Calculations on non-polar orthorhombic Hf0.5Zr0.5O2 (space group Pbcn) (clamped to the polar phase's (101) plane at +3% biaxial strain, in its own lowest orientation, one quasi-random Hf16Zr16O64 cell) with LDA (remark: not checked against measurements) yield a smallest pseudocubic lattice constant of 4.936 angstrom, an intermediate pseudocubic lattice parameter of 5.147 angstrom and a longest edge of the pseudocubic cell of 5.579 angstrom. Calculations on the band of the umbrella of CH3 bonded to N (mixed with the antisymmetric deformation of CH3 bonded to N; 6 modes per cell) at the reacting site after the step O-H* + Hf(NMe2)4 → O-Hf(NMe2)3* + HNMe2 on 4H-SiC(0001), with one OH on each top Si atom (1.0 nm² cell) with r2SCAN+rVV10 (remark: an idealized termination; the product may have lower forms) yield a lower end of the band's harmonic frequency range of 1415 cm^-1 and a position of the band's highest-lying mode in the harmonic approximation of 1455 cm^-1. With rev-vdW-DF2, we obtain for C2H5 adsorbed on Mo(110) with an O precoverage of 10.7 nm⁻² (1.12 nm² cell) (remark: the layer has a lower arrangement that the search missed) a d(C_ads–Mo_surf), shortest of 2.28 angstrom, a d_max(C-H) within the adsorbate of 1.11 angstrom and an adsorbate C–C bond length of 1.54 angstrom. With r2SCAN, we obtain for an O atom (bonded to 1 In, 2 Ga and 1 Zn; 3.26 Å from the defect) at an O vacancy (charge +2; the missing O was bonded to 2 In, 1 Ga and 1 Zn; nearest metals In at 2.4 Å, In at 2.5 Å, Ga at 2.6 Å, Zn at 2.9 Å and Zn at 3.0 Å) in a-InGaZnO (In:Ga:Zn = 3:2:1) (remark: not checked against measurements; a learned potential made the glass; without the cell's charged background, about 0.2 eV higher per unit of positive charge; with the core hole its sign may differ) an O 1s BE shift (initial state only) vs. mean O BE of the defect-free film of 0.04 eV and an initial-state contribution to the O 1s binding energy shift, referenced to the same atom with no defect present of -0.13 eV. With rev-vdW-DF2, we obtain for the band of the symmetric Sn-Cl stretch of Cl bonded to Sn (mixed with the motion of the slab's own bonds; 2 modes per cell) at the reacting site after the step SnCl4(g) → SnCl3* + Cl* (at two bonded surface atoms (bare Si and bare Si)) on otherwise hydrogen-covered silicon (110) face (1.3 nm² cell) (remark: the product may have lower forms; less sure, as it couples to atoms that were held) a harmonic vibrational frequency (intensity-weighted average) of 334 cm^-1. With RPBE//rev-vdW-DF2, we obtain for the reaction TaCp(CO)4* → TaCp(CO)3* + CO* on N-terminated ε-TaN(10-11) a forward barrier Ea,fwd, referenced to the adsorbed reactant of 0.33 eV and an apparent activation barrier, referenced to the gas-phase reactant of -0.86 eV. Calculations on an O vacancy with added H near the interface of monoclinic HfO2(001) on amorphous SiO2 (0.7 Å into the monoclinic HfO2 from interface 1) with HISS (remark: one site in one model; a metastable level in HSE06; the passivant doesn't stay bonded at the defect; a nearby site is lower; a lower state of another sort isn't counted; its depth differs with its charge; the same calculation in HSE06 missed its lab check) yield a defect level (+2/+1) measured from the valence band edge of monoclinic HfO2 of 1.95 eV. Calculations on the band of the symmetric C-H stretch of CH3 bonded to O (2 modes per cell) at the reacting site after the step O-Hf(OMe)3* → O-HfH(OMe)2* + H2C=O (earlier: Hf(OMe)4 monomer binds at O-H and loses OMe as MeOH) on α-cristobalite SiO2(101) surface with 4.9 single silanol groups per nm² (1.6 nm² cell) with rev-vdW-DF2 (remark: such values missed their lab check in r2SCAN+rVV10; the product may have lower forms) yield a harmonic vibrational frequency (intensity-weighted average) of 2914 cm^-1.